compound & space group & system & method & calculated band gap [eV] \\
\hline
C6H16ClN & P31c & at 1 GPa & rVV10 & 5.73 \\